Simulation summary

[r2SCAN ΔSCF] amorphous ternary oxide containing indium and gallium in a mole ratio of 1 to 5, non-defective cell, melt-quench realization 7 (remark: such values missed their lab check; a learned potential made the glass): change in mean BE(O 1s) − mean BE(In 3d) vs. crystalline In2O3 = 0.11 eV, avg. O 1s − Ga 2p BE separation shift (sample minus β-Ga2O3 crystal) = -0.18 eV
[HSE06 ΔSCF on r2SCAN geometries] amorphous InGaZnO_x (In/Ga/Zn molar ratio 3/2/1), non-defective cell, melt-quench realization 7 (remark: such values missed their lab check; a learned potential made the glass): change in mean BE(O 1s) − mean BE(In 3d) vs. crystalline In2O3 = -0.02 eV, avg. O 1s − Ga 2p BE separation shift (sample minus β-Ga2O3 crystal) = -0.35 eV, change in mean BE(O 1s) − mean BE(Zn 2p) vs. crystalline ZnO = -0.21 eV
[r2SCAN ΔSCF] amorphous InGaZnO_x (In/Ga/Zn molar ratio 3/1/1), non-defective (remark: such values missed their lab check; a learned potential made the glass): maximum over 8 quenched samples of the change in the average O 1s minus In 3d binding-energy separation relative to crystalline In2O3 = 0.05 eV, 1σ spread of the change in the mean binding energy difference (O 1s − In 3d) across 8 quenched samples = 0.04 eV, change in the mean O 1s − Zn 2p binding-energy difference relative to crystalline ZnO, mean over 8 quenched samples = -0.44 eV, sample-minus-crystalline ZnO shift in the mean O 1s − Zn 2p binding-energy difference, min over 8 quenched samples = -0.53 eV, maximum over 8 quenched samples of the change in the average O 1s minus Zn 2p binding-energy separation relative to crystalline ZnO = -0.33 eV, 1σ spread of the change in the mean binding energy difference (O 1s − Zn 2p) across 8 quenched samples = 0.08 eV
[LAK ΔSCF on r2SCAN geometries] amorphous InGaZnO_x (In/Ga/Zn molar ratio 1/3/6), non-defective cell, melt-quench realization 7 (remark: such values missed their lab check; a learned potential made the glass): change in mean BE(O 1s) − mean BE(In 3d) vs. crystalline In2O3 = 0.39 eV, avg. O 1s − Ga 2p BE separation shift (sample minus β-Ga2O3 crystal) = -0.12 eV, change in mean BE(O 1s) − mean BE(Zn 2p) vs. crystalline ZnO = -0.22 eV